DFT results

[PBEsol] L10 NiFe (space group P4/mmm), Li at the Fe position, substitution level 1/16: DOS within ~0.4 eV of EF = 0.839 states/eV per atom, spin polarisation in the vicinity of the Fermi level = -25.64 %, net spin magnetisation per cell = 48.15 μ_B, maximum local spin moment = 2.669 μ_B